First-principles data

Task: estimate the PET-OMat-S (machine-learned potential) result for GaAlPAs in P3m1 (+1% biaxial strain in the (0001) plane).
Answer: energy relative to the unstrained cell 2.273 meV/atom and mean in-plane stress, positive in tension 1.611 GPa

Q: What does DFT-PBEsol give for Sr2SnTiO6 in I4/m?
A: The lowest optical phonon at the zone centre (negative if imaginary) is -37.80 cm⁻¹.

Task: estimate the GLLB-SC result for GaBP2 in P3m1.
Answer: theoretical smallest direct gap 1.435 eV

Task: estimate the DFT-PBE result for KGdMo2O6 in P4/mmm.
Answer: energy of formation -2.25 eV/atom